DFT results

Crystal & Case & Method & Remark & Result \\
\hline
SiO2(101) (α-cristobalite, 4.9 F/nm²) & etch step (*O)SiF3 + HF(g) + NH3(g) → *OH + NH3(g) + SiF4(g) (HF breaking the last Si-O back bond, with NH3 as the proton's relay; once the site has reacted with 2 HF), 1.63 nm² supercell & r²SCAN+rVV10 & the saddle covers only a later part of the step & Si-F distance at the transition state (a bond that the reaction forms) 1.58 Å; N-H distance at the transition state (a bond that the reaction forms) 1.02 Å; O-H distance at the transition state (a bond that the reaction forms) 1.60 Å; scissile F–H bond length in the transition structure 3.15 Å; scissile N–H bond length in the transition structure 1.08 Å; scissile Si–O bond length in the transition structure 2.34 Å \\
Si(100)-(2×1), with one Cl on each dimer atom & etch step (*Si)2(*SiCl)Si• + CH2F2(g) → (*Si)2(*SiCl)SiF + CH2F(g) (the dangling bond taking F from CH2F2), 1.18 nm² cell & r²SCAN+rVV10 & - & Si-F distance at the transition state (a bond that the reaction forms) 1.91 Å; scissile F–C bond length in the transition structure 1.68 Å; lower bound on the imaginary frequency of the transition state 648 cm⁻¹ \\
Si0.5Ge0.5(100) surface with OH on the Si atom and H on the Ge atom of every dimer, on alternating sides of the dimer row & etch step (*Ge)(*GeH)(*Si)Si(OH) + HF(g) → (*Ge)(*Si)SiF(OH) + *GeH2 (HF breaking the Si-Ge dimer bond), silicon atom with starting bonds of 1.66 Å to oxygen, 2.36 Å to silicon and 2.40 and 2.46 Å to germanium, losing the 2.46 Å bond, 1.22 nm² simulation cell & r²SCAN+rVV10 & one random arrangement of the alloy & Si-F distance at the transition state (a bond that the reaction forms) 2.17 Å; Ge-H distance at the transition state (a bond that the reaction forms) 2.04 Å; scissile F–H bond length in the transition structure 1.02 Å; scissile Si–Ge bond length in the transition structure 3.16 Å; lower bound on the imaginary frequency of the transition state 241 cm⁻¹ \\
amorphous Si3N4 with F and NH surface densities of 4.3 and 4.3 nm⁻², respectively & etch step (*N)2SiF2 + CH3F(g) → (*N)SiF3 + *N(CH3) (CH3F breaking the Si-N back bond; once the site has reacted with 1 HF), at the silicon atom that originally has 1.58 and 1.58 Å Si-F bonds and 1.72 and 1.74 Å Si-N bonds, losing the 1.72 Å bond, 1.16 nm² per cell & r²SCAN+rVV10 & one patch of a glass that a learned potential made; one site of one small amorphous model; the surface is metastable, as it has a lower form & Si-F distance at the transition state (a bond that the reaction forms) 1.78 Å; N-C distance at the transition state (a bond that the reaction forms) 2.33 Å; scissile F–C bond length in the transition structure 1.99 Å; scissile Si–N bond length in the transition structure 1.82 Å; lower bound on the imaginary frequency of the transition state 498 cm⁻¹ \\